Within DFT-r2SCAN, tetragonal LaMg$_{2}$AuGe (space group No. 107) is found to have an electronic density of states at the Fermi level N(E$_{F}$) of 0.30 per eV per atom. Within DFT-r2SCAN, Ag2Au6In (space group C2/m) is found to have a bulk modulus B of 129 GPa. orthorhombic YCrSb$_{3}$ (space group No. 57) was studied in DFT-r2SCAN, where its net magnetic moment μ equals 0.00 Bohr magnetons per atom. Within r²SCAN+rVV10, triclinic K$_{2}$GeTe$_{3}$ (space group No. 2) is found to have an average Bader volume of K of 23.3 Å3, an average Bader volume of Ge of 20.9 Å3 and an average Bader volume of Te of 52.1 Å3. K3Ce2ScSe6 (space group C2/m) was studied in r²SCAN+rVV10, where its NN Sc–Se separation equals 2.78 Å, its NN Ce–Se separation equals 2.97 Å and its NN K–Se separation equals 3.24 Å. Within r²SCAN+rVV10, monoclinic K$_{3}$Y$_{2}$PuS$_{6}$ (space group No. 12) is found to have a m$_{e}$* of 15.00 m_0. Within DFT-r2SCAN, tetragonal Ag$_{5}$Zn$_{2}$Sn (space group No. 139) is found to have a plasma frequency ω$_{p}$ of 7.12 eV, a root mean square (RMS) electron velocity on the Fermi surface of 11.7 ×10⁵ m/s, a ρλ of 11.7 ×10⁻¹⁶ Ω m², a ħω_p,min of 6.85 eV, a highest plasma frequency ω$_{p}$ in any direction of 7.25 eV and a ρ × λ (best axis) of 11.3 ×10⁻¹⁶ Ω m². monoclinic CaTi$_{2}$TeO$_{8}$ (space group No. 12) was studied in DFT-r2SCAN, where its 2p orbital population per O atom (occupied states) equals 5.0 and its band center ε_2p − E$_{VBM}$ of occupied O states equals -2.54 eV. Within DFT-r2SCAN, trigonal Co$_{2}$AlGe$_{2}$ (space group No. 164) is found to have an average interband contribution to Im(ε) in the 800–2500 nm range of 19. triclinic NH$_{4}$Li(NH$_{3}$)$_{4}$PNH$_{2}$S$_{3}$·NH$_{3}$ (space group No. 2) was studied in r²SCAN+rVV10, where its m$_{e}$* equals 0.70 m_0. Within r²SCAN+rVV10, triclinic C$_{30}$H$_{28}$CuN$_{8}$O$_{6}$S$_{2}$ (space group No. 2) is found to have a NN N–H separation of 1.01 Å, a NN C–H separation of 1.08 Å, a NN C–N separation of 1.18 Å, a NN O–N separation of 1.23 Å, a NN C–O separation of 1.24 Å and a distance between nearest carbon atoms of 1.39 Å. K2CePu2S6 (space group C2/m) was studied in r²SCAN+rVV10, where its net magnetic moment μ equals 0.91 Bohr magnetons per atom. orthorhombic CeRh$_{2}$O$_{5}$ (space group No. 62) was studied in DFT-r2SCAN, where its bulk modulus B equals 217 GPa. orthorhombic La$_{2}$Cu$_{2}$Ag (space group No. 65) was studied in DFT-r2SCAN, where its plasma frequency ω$_{p}$ equals 4.10 eV, its root mean square (RMS) electron velocity on the Fermi surface equals 4.74 ×10⁵ m/s, its ρλ equals 14.6 ×10⁻¹⁶ Ω m², its ħω_p,min equals 3.88 eV, its highest plasma frequency ω$_{p}$ in any direction equals 4.22 eV and its ρ × λ (best axis) equals 13.8 ×10⁻¹⁶ Ω m². Within DFT-r2SCAN, Sc8C5 (space group C2/m) is found to have an imaginary part of the interband dielectric function at 0.5 eV of 20, an imaginary part of the interband dielectric function at 0.75 eV of 13, an imaginary part of the interband dielectric function at 1 eV of 8.4, an imaginary part of the interband dielectric function at 1.25 eV of 9.8, an imaginary part of the interband dielectric function at 1.5 eV of 13 and an imaginary part of the interband dielectric function at 2 eV of 11. tetragonal TiTaMoAl (space group No. 99) was studied in DFT-r2SCAN, where its NN Ti–Mo separation equals 2.73 Å, its NN Ta–Mo separation equals 2.74 Å and its NN Ti–Al separation equals 2.80 Å.